DFT results

crystal & symmetry & theory & unscreened Drude plasma energy [eV] & minimum Drude plasma frequency over polarization directions [eV] & lowest bulk plasmon energy [eV] & percentage of solar radiation absorbed by an opaque slab [%] & luminous transmittance T$_{lum}$ for a 10 nm thin film [%] & hyperbolic bandwidth [eV] \\
\hline
Ga4 La3 Ru2 & C2/m & r2SCAN & 2.66 & 2.13 & 12.86 & 44 & 25 & 0.00 \\
Bi2 Rh2 Y1 & Pmmn & r2SCAN & 3.70 & 2.33 & 13.64 & 45 & 25 & 0.00 \\
Rh1 Se1 Te2 Y4 & P2/m & r2SCAN+rVV10 & 2.74 & 2.44 & 15.11 & 61 & 46 & 0.00 \\
Cu6 K1 P2 & P4/mmm & r2SCAN & 4.67 & 1.32 & 13.61 & 49 & 38 & 1.07 \\